Calculated properties

We ran r²SCAN on Tl5BiSe4 in C2/m and found that its hole mass (harmonic mean over directions) is 0.348 m_e.